First-principles data

Crystal & Symmetry & Case & Theory & Remark & Result \\
\hline
RhAl & Pm-3m & interstitial H & r²SCAN & not checked against measurements & defect formation energy relative to the lowest-energy H site at the Rh-rich limit where a native defect becomes spontaneous 0.85 eV; defect formation energy relative to the lowest-energy H site at the Al-rich limit where a native defect becomes spontaneous 0.76 eV; ΔEf relative to the most stable H site (midpoint chemical potentials) 0.03 eV \\
rutile GeO2 & P4_2/mnm & (V_O–N_O) defect complex, ground-state configuration in each charge state & HSE06 & not checked against measurements & lowest principal value of the force dipole tensor at defect charge q = -1, Fermi level at the top of the valence band (positive when it dilates the crystal) -1.5 eV; intermediate principal component of the defect elastic dipole in charge state -1, Fermi energy at the valence-band maximum, positive for a defect that expands the host 6.2 eV; most positive principal value of the elastic dipole tensor for charge state -1, Fermi level pinned at the VBM (positive for an expansive defect) 10.7 eV \\
Ir(CH2CHCH2)(CO)* → Ir(CO)* + CH2CHCH2* step on the Si-terminated IrSi(011) surface, indexed with b < a < c & - & - & rev-vdW-DF2 & - & dTS(Ir-C), breaking bond 3.05 Å; TS imaginary mode frequency with a frozen slab (absolute value) 56 1/cm; net QTAIM charge on the adsorbate in the transition state -1.09 e; zero-point energy correction to the forward activation energy -0.01 eV \\
O vacancy in a-In2O3 & - & independent structural model 1 with 180 atoms & r2SCAN + transition-state theory & a learned potential made the glass; not checked against measurements; the highest saddle's energy is only estimated; corrected for the glass's own relaxation; a lower path may be missing & Arrhenius Ea of defect diffusivity D, charge +2, 100–400 °C 0.74 eV; log10 of the diffusion pre-exponential factor D0 in cm²/s, charge state +2, 100 to 400 °C -2.3 \\
aqueous [CrO3Cl]⁻ & - & tetrahedral, singlet & ωB97M-V/SMD//B3LYP-D4 with no outer waters & - & IAO charge on Cr 1.31 e; q_IAO(Cl ligand) -0.47 e; mean intrinsic atomic orbital (IAO) charge per oxo group -0.61 e \\
freestanding Hf0.5Zr0.5O2 membrane with (111) faces and 5 cation layers, derived from the monoclinic P21/c polymorph & - & layered Hf/Zr ordering, 3 adsorbed H2O per face, 49 Å² surface cell & one-shot HSE06 on r2SCAN+rVV10 orbitals and geometries & this method missed its lab check; sensitive to the arrangement of H; the k-mesh can miss a band edge & bulk-referenced ionization potential on the side with the higher vacuum level 7.46 eV; ionisation potential from the bulk valence band maximum at the lower-vacuum-level face 7.41 eV \\
peroxo defect of charge +2 arising from hole self-trapping in noncrystalline In-Zn oxide (In:Zn molar ratio 2:1) & - & on atoms within a few Å of an O site at the top of the valence band, originally bonded to Zn at 1.90 Å, Zn at 1.91 Å, Zn at 1.98 Å, Zn at 2.11 Å, Fermi level at the conduction band minimum, against the perfect film & r²SCAN & a learned potential made the glass; not checked against measurements, and a related check on crystals missed; one site in one model; the holes would rather be in the valence band & energy of formation for charge state +2 2.28 eV \\
Ru at the Σ11 [1-10] symmetric tilt grain boundary with (113) boundary plane in fcc Rh & - & replacing Rh, 8.35 solute atoms per nm² & PBEsol + Landauer transport & the same calculation in r2SCAN missed its lab check on pure metals' clean boundaries; the solute hardly binds there; the solute's site lies off the boundary plane; may not be converged & ΔγGB (specific resistance change from the clean GB) 0.086 fΩ m²; resistance-area product 0.288 fΩ m²; mean electron reflection probability 40.3 %; conductance per area from the Landauer formula 1.401 ×10¹⁵ S/m² \\
bare Co(0001) surface & - & surface Co atom (bonded to 9 Co, and to 2 C and Ru of the adsorbate; level with the adsorbate-free surface's top heavy atom) beside the adsorbed product of the step Ru(dmbd)(CO)3 → Ru(dmbd)(CO)2* + CO* (dmbd = 2,3-dimethylbutadiene), adsorbed at a surface density of 1.19 × 10¹⁴ per cm² & r2SCAN on r2SCAN+rVV10 geometries & the product may have lower forms & ground-state Bader charge of Co 0.13 e; Bader charge of Co with the core hole (hole charge included) 0.02 e; local spin magnetic moment on Co in the ground state 1.64 μB; Co atomic spin moment (core-hole state) 0.36 μB \\
Si-C bond breaking in the Si(OH)3-CH2SiH3 model cluster for SiC or SiCO (etch species: HF2⁻, solvent: water) & - & associative pathway, 6 additional explicit waters, etchant concentration 1 mol/L & r2SCAN-D4/SMD//B3LYP-D4 & this method missed its lab check; the change with temperature is unreliable & decadic logarithm of the Eyring–Polanyi rate per bond in s⁻¹ at 80 °C with etchant at 1 mol dm⁻³ -9.3 \\
intermediate formed when IrF6 undergoes gas-phase ligand exchange with Al(CH3)3 to yield Ir(CH3)F5 and Al(CH3)2F & - & quartet, whose only reacting bonds are the old Ir-F and the new Al-F & ωB97X-D3(BJ) & - & S − S(separated reactants) at 298 K and 1 bar -96.4 J/(mol K); length of the additional F-Al bond between the two reactants 1.88 Å; Mayer bond order for the additional inter-reactant F-Al bond 0.53; Hirshfeld charge of the first reactant fragment -0.17 e; summed atomic spin populations Σρ_spin of the reactant 1 fragment 2.01 \\
OsSi & Pm-3m & interstitial Si & r²SCAN & not checked against measurements; uses lower magnetic states in which it wasn't relaxed & defect formation energy (effective), E_f^eff, for the on-stoichiometry crystal at 300 °C 6.79 eV \\